Within r2SCAN+rVV10, amorphous Ti30Nb27Zr24Si19 oxide (remark: a learned potential made the glass) is found to have a Cahill-Pohl minimum thermal conductivity at 300 K of 1.0 W/(m K), a Cahill-Pohl minimum thermal conductivity at high temperature of 1.2 W/(m K), a longitudinal speed of sound of 5.51 km/s and a transverse speed of sound of 2.94 km/s.
Within r2SCAN+rVV10, Ge0.27Sb0.41Se0.32 glass (remark: a learned potential made the glass) is found to have a density of 5.394 g/cm³, a Young's modulus of 31.425 GPa, a mean coordination of 3.043, a mean bond length of 2.649 Å and a formation energy of -0.018 eV/atom.